Simulation summary

Calculations on vanadium incorporated on the arsenic sublattice in monoclinic As₂Se₃ (No. 14) (Wyckoff position 4e, coordinated by 3 Se at 2.42 Å on average) with r2SCAN+rVV10 yield a number of singly occupied orbitals in the +1 charge state of 1, a number of singly occupied orbitals in the 0 charge state of 2, a number of singly occupied orbitals in the -1 charge state of 3, a μ_V in the PAW sphere at defect charge state q = +1 of 1.23 Bohr magnetons, a μ_V in the PAW sphere at defect charge state q = 0 of 1.95 Bohr magnetons and a μ_V in the PAW sphere at defect charge state q = -1 of 2.49 Bohr magnetons. Calculations on Ca_Al–Zn_Al in AlN (lowest-energy configuration for each charge state) with HSE06 (remark: the spin is unsure; not checked against measurements) yield an ε(+/0) − E_v of 0.41 eV, a pressure coefficient of the (+1/0) transition level relative to the valence band maximum of -2 meV/GPa and a pressure coefficient of the (+1/0) transition level relative to the conduction band, as depth below the CBM of 45 meV/GPa. Calculations on the reaction N2H4(g) → NH2* + NH2* (dissociative adsorption; NH2 goes to the In rest atom and NH2 to the In adatom) at an adatom and the nearest rest atom (bare In and bare In) on clean (2×2)-reconstructed InN(0001) with indium adatoms (1.30 nm² slab cell) with RPBE//r2SCAN+rVV10 (remark: not checked against measurements; its electronic state is in doubt) yield an energy of adsorption before reaction, with negative values for bound states of -1.35 eV and a reaction energy from separated reactants to product of -2.77 eV. With transition-state theory with Eckart tunneling on ωB97M-V//ωB97X-D3(BJ), we obtain for the gas-phase conversion of WCl₄I to WCl₃I₂ via protonolysis by HI with release of HCl (remark: this method missed its lab check on rates; strong spin-orbit coupling is left out) a log10 P_rxn (per collision, T = 100 °C, high-pressure limit) of -8.1, a log10 P_rxn (per collision, T = 200 °C, high-pressure limit) of -7.3, a log10 P_rxn (per collision, T = 300 °C, high-pressure limit) of -6.7 and a log10 P_rxn (per collision, T = 400 °C, high-pressure limit) of -6.3.